Compound & Symmetry & Functional & Result \\
\hline
Nb3TeI6Br & P3m1 & r²SCAN+rVV10 & E above hull 23 meV per atom; atomization energy per atom 3.72 eV atom⁻¹; crystallographic density D$_{x}$ 5.96 g/cm^3; heat of formation with spin-orbit effects included -0.701 eV atom⁻¹ \\
Sc$_{3}$Ni$_{4}$Sn$_{4}$ & Immm & r²SCAN & calculated band gap with SOC 0.00 eV \\